Calculated properties

Calculations on Ta5W2C7 (space group R-3m, no. 166) (+2.25% (0001) biaxial strain, out-of-plane dimension fixed) with r²SCAN yield a mean distance to the nearest neighbour of 2.236 Å, a shortest distance from W to its first shell of neighbours of 2.189 Å and a longest distance from W to its first shell of neighbours of 2.266 Å.
Calculations on B2SbAs (space group P-4m2, no. 115) with GGA-PBE yield an elastic Debye temperature of 546.7 K.
With rigid-ion Morse (force field), we obtain for Ba2SrZr3O9 (space group Pmm2, no. 25) (remark: doubtful) a lowest optical phonon at the zone centre (negative if imaginary) of 69.77 cm⁻¹.
Calculations on bct Sn (space group I4/mmm) (+2.4% biaxial strain in the (110) plane, other dimensions held) with GGA-PBEsol yield a density of states within about 0.2 eV of the Fermi level of 0.532 states/eV per atom, a mean Fermi velocity of 14.95 10⁵ m/s and a mean in-plane stress, positive in tension of 2.535 GPa.
With GGA-PBEsol, we obtain for MgHgZnS3 (space group P3m1, no. 156) a volume of 22 Å³ per atom.
Calculations on LiCr3O8 (space group Pnnm) (+2% uniaxial strain along [001]) with PET-OMat-S (machine-learned potential) (remark: not the ground state) yield an energy relative to the unstrained cell of 2.213 meV/atom and a uniaxial stress, positive in tension of 2.864 GPa.
Calculations on NaAgO (space group I4/mmm, no. 139) (initialized in the I4/mmm phase) with GGA-PBEsol (remark: without LO-TO splitting) yield a top optical phonon of 514 cm⁻¹.
Calculations on LiPSe2 (space group C2/m, no. 12) with r²SCAN yield a computed band gap of 0.2 eV.